We ran PBEsol ΔSCF on r2SCAN+rVV10 geometries on a C atom (in C2H8NSi; bonded to 3 H and N; C-N 1.50 Å) of reacted SiH3(NMe2) (split into C2H8NSi (on O and Zn) and H (on Ga)) on clean a-InGaZnO$_4$ slab (adsorbed at an areal density of 0.86/nm²) (remark: its lab check passed, but had no case like this; one small patch, and a learned potential made the glass; other products may be lower) and found that its C 1s core ionization energy (relative to the vacuum level of the surface with no adsorbate, calibrated using one experimental peak) is 291.73 eV.